Computed values

Within r2SCAN+U, Ti2Si2O7 [#12] is found to have a mean electron effective mass of 10.00 m_e.
K6(SeO5)(SeO4) [P41212] was studied in r²SCAN, where its mean electron effective mass equals 0.61 m_e.
NaSc3(H2PO3)6(HPO3)2 [#2] was studied in r²SCAN, where its mean electron effective mass equals 38.00 m_e.
Within r²SCAN, Am2(CN2)Cl2 [#12] is found to have a mean electron effective mass of 0.91 m_e.
Within r²SCAN, CsFe(CN)3 [#225] is found to have a mean electron effective mass of 2.10 m_e.
Cs2TlCl3 [R-3c] was studied in r2SCAN+rVV10, where its mean electron effective mass equals 0.91 m_e.
Within r²SCAN, MgZnSeS [P3m1] is found to have a mean electron effective mass of 0.21 m_e.
Within r2SCAN+rVV10, the potassium copper antimonide K5CuSb2 [#166] is found to have a mean electron effective mass of 0.23 m_e.
Within r2SCAN+U, Ba3Cr2MoO9 [P63/mmc] is found to have a mean electron effective mass of 2.20 m_e.
Within r2SCAN+U, the bismuth nickel oxide BiNiO3 [#146] is found to have a mean electron effective mass of 2.00 m_e.
C12H16B2Mg [P21/c] was studied in r2SCAN+rVV10, where its mean electron effective mass equals 5.40 m_e.
Within r²SCAN, CsNa2GaF6 [R3] is found to have a mean electron effective mass of 0.55 m_e.
the calcium titanium fluoride CaTiF6 [#225] was studied in r²SCAN, where its mean electron effective mass equals 7.90 m_e.
RbAg2SbSe4 [#121] was studied in r2SCAN+rVV10, where its mean electron effective mass equals 0.20 m_e.
Within r2SCAN+rVV10, Bi3SbSe3 [#11] is found to have a mean electron effective mass of 0.22 m_e.
the tantalum molybdenum oxide TaMo2O8 [#8] was studied in r2SCAN+U, where its mean electron effective mass equals 1.50 m_e.
C8H14F2O5 [#2] was studied in r2SCAN+rVV10, where its mean electron effective mass equals 4.00 m_e.
the silver bismuth telluride AgBi5Te8 [#216] was studied in r2SCAN+rVV10, where its mean electron effective mass equals 0.36 m_e.
Within r2SCAN+U, Ba2UZrO6 [C2/m] is found to have a mean electron effective mass of 2.90 m_e.
Within r2SCAN+rVV10, the lithium tin iodide Li2SnI6 [#162] is found to have a mean electron effective mass of 0.53 m_e.
Within r2SCAN+rVV10, CsYFeS3 [P21/m] is found to have a mean electron effective mass of 13.00 m_e.
Within r²SCAN, VBO4 [#82] is found to have a mean electron effective mass of 5.20 m_e.
Within r2SCAN+rVV10, the rubidium lithium zinc bromide RbLiZnBr4 [#11] is found to have a mean electron effective mass of 0.41 m_e.
the rubidium lithium lead selenide RbLiPbSe2 [#12] was studied in r2SCAN+rVV10, where its mean electron effective mass equals 0.37 m_e.